DFT results

Formula  Space group  Case  Theory  Remark  Result
BaCaZn  P4/nmm  (101) surface, 11.1 Å film  r²SCAN+SOC  -  work function 2.84 eV
tetragonal Rh₄Ni  I4/mmm, No. 139  neutral missing Rh atom (VRh) (next to 4 Ni and 8 Rh), 25-atom cell, Rh-rich  HSE06  doubtful: it includes the strain energy of another functional's geometry  formation energy 1.89 eV
monoclinic Sn₂O₃  C2/m, No. 12  atomically thin sheet, 1 layer  HSE06+D3(BJ)  -  ionization potential 5.88 eV
hexagonal La₃CoAl₃Si₂  P6̄2m, No. 189  -  PBEsol  -  elastic constant C33 154.2 GPa; elastic constant C44 80.40 GPa; Poisson's ratio (Hill average) 0.245; longitudinal speed of sound in a polycrystal 5.267 km/s; transverse speed of sound in a polycrystal 3.061 km/s; elastic Debye temperature 367.5 K
rhombohedral RuCuZn₂  R3̄m, No. 166  -  r2SCAN  -  mean Fermi velocity 4.904 10⁵ m/s
hexagonal Sc₃RhGa₃Si₂  P6̄2m, No. 189  (101̄0) slab, 5.7 Å film  HSE06  -  calculated band gap 0.00 eV
Ra2YMoO6  Fm-3m  neutral O vacancy, 30-atom cell, from the pure elements  HSE06  doubtful: it includes the strain energy of another functional's geometry  formation energy 6.03 eV
1T-PdS₂  -  -  r2SCAN  -  density of states within about 0.4 eV of the Fermi level 0.300 states/eV per atom